Formula & Symmetry & Method & Worst-axis resistivity scaling figure of merit ρ$_{0}$ × λ [×10⁻¹⁶ Ω m²] \\
\hline
In$_{8}$Pd$_{3}$Ba$_{3}$ & Immm, No. 71 & r2SCAN & 52.0 \\
Sn$_{4}$ZnAu$_{3}$Ca$_{2}$ & P$\bar{4}$m2, No. 115 & r2SCAN & 38.9 \\
InZn$_{2}$Pd$_{5}$ & Pbam, No. 55 & r2SCAN & 19.5 \\
Sr$_{4}$Ba & C2/m, No. 12 & r2SCAN & 76.3 \\
Sc3Nb2C4 & C2/m & r2SCAN & 36.3 \\
Ti3Cu4Ga4 & Immm & r2SCAN & 70.9 \\
Ta2Nb5Ga & I4/mmm & r2SCAN & 12.2 \\
BaCaPd & Pmma & r2SCAN+rVV10 & 66.4 \\